First-principles data

formula, space group, case, functional, result
Cs2TlCd2Cl7 (cesium thallium cadmium chloride), "I4/mmm, no. 139", -, r2SCAN+rVV10, nearest neighbours (Cd–Cl) 2.57 Å; nearest neighbours (Cs–Cl) 3.44 Å; nearest neighbours (Tl–Cl) 3.56 Å
Hg2CrF8 (mercury chromium fluoride), "C2/m, no. 12", -, r2SCAN+U+rVV10, site moments (Cr) 1.63 μB
intermetallic YPd3Sn2, "P6_3/mmc, no. 194", 119Sn Mössbauer effect, r²SCAN, isomer shift against CaSnO3 or SnO2 (Sn) 1.72 mm/s; quadrupole splitting (Sn) -0.71 mm/s; field gradient Vzz (Sn) 8.55 ×10²¹ V/m²; field gradient's asymmetry (Sn) 0.00
Ag3FeF8 (silver iron fluoride), "P1, no. 1", -, r2SCAN+U, electron effective mass 2.10 m_e
LiMgPd2Al2, P-3m1, -, r²SCAN, formation energy -0.7 eV/atom
YZr2Al6, P6/mmm, -, r²SCAN, states at the Fermi level 0.31 per eV per atom
KLi2ScCl6 (potassium lithium scandium chloride), "R3, no. 146", -, r²SCAN, mean Bader charge (K) 0.86 e; mean Bader charge (Li) 0.92 e; mean Bader charge (Sc) 2.03 e; mean Bader charge (Cl) -0.79 e
intermetallic CaPd2In7, "I4/mmm, no. 139", -, r²SCAN, formation energy -0.5 eV/atom
AuCdSb (gold cadmium antimonide), "F-43m, no. 216", -, r²SCAN, absorption of a small sphere in water (400 to 700 nm) 9.6 μm²/μm³; absorption of a small sphere in water (700 to 1350 nm) 6.2 μm²/μm³
Ti6C2ON3, C2/m, -, r²SCAN, nearest neighbours (Ti–N) 2.03 Å; nearest neighbours (Ti–C) 2.10 Å; nearest neighbours (Ti–O) 2.20 Å
CaMn5Cl12 (calcium manganese chloride), "C2/m, no. 12", -, r2SCAN+U+rVV10, elastic constant (C44) 6.4 GPa; elastic constant (C55) 6.4 GPa; elastic constant (C66) 21.7 GPa; elastic constant (C15) 1.4 GPa; elastic constant (C25) -1.4 GPa; elastic constant (C35) 0.0 GPa
CeBiSe2F2, "R-3m, no. 166", -, r²SCAN, magnetic moment 0.2 μB/atom
CsTlRuO4, I-4, -, r2SCAN+rVV10, distance to the next valence band of its spin 0.12 eV
CsGdTeS, "P-6m2, no. 187", -, r2SCAN+rVV10 shifted to the HSE06 gap, refractive index at long wavelengths 2.41; electronic permittivity 5.80; refractive index at 589 nm 2.68; birefringence at long wavelengths 0.104; birefringence at 589 nm 0.254; onset of direct absorption at 1 per μm 2.47 eV
NaLaPo2, "R-3m, no. 166", -, r2SCAN+rVV10 shifted to the HSE06 gap, refractive index at 589 nm (across c) 3.33; refractive index at 589 nm (along c) 3.04
Rb3K3MnBr8 (rubidium potassium manganese bromide), "R-3m, no. 166", -, HSE, calculated least direct gap 4.59 eV
6H-rubidium manganese trichloride, -, -, HSE, calculated band gap 5.5 eV
Li3Ca3Bi2Sb (lithium calcium bismuth antimonide), "P-62m, no. 189", -, r2SCAN+rVV10, quadrupole coupling size (Ca) 1.70 MHz; highest NQR line (Ca) 0.363 MHz; field gradient Vzz (Bi) -9.53 ×10²¹ V/m²; field gradient's asymmetry (Bi) 0.00; quadrupole coupling size (Bi) 97.2 MHz; highest NQR line (Bi) 16.2 MHz
Ca2N2I, "C2/c, no. 15", -, r²SCAN, electron density of states mass 3.2 m_e; effective density of conduction states at 300 K 1.4e+20 per cm³; distance to the next conduction band of its spin 0.10 eV; hole mass 3.4 m_e; hole density of states mass 4.1 m_e; effective density of valence states at 300 K 2.1e+20 per cm³
L12 Hf3Al, -, -, r²SCAN, "electrons per atom (filled shells, Hf 5d) 3.1; band centre from the Fermi level (filled shells, Hf 5d) -1.75 eV; electrons per atom (filled shells, Al 3p) 2.4; band centre from the Fermi level (filled shells, Al 3p) -2.66 eV"
TcICl3, "Cc, no. 9", -, r2SCAN+rVV10, formation energy -0.8 eV/atom
intermetallic La3Cu3Ag, "C2/m, no. 12", -, r²SCAN, field gradient Vzz (Ag) 9.26 ×10²¹ V/m²; field gradient's asymmetry (Ag) 0.28
intermetallic SmNiGa, "Pnma, no. 62", -, r²SCAN, resistivity times mean free path along worst axis 21.1 ×10⁻¹⁶ Ω m²
intermetallic Ag2Zn, "C2/m, no. 12", -, r²SCAN, bulk modulus 104 GPa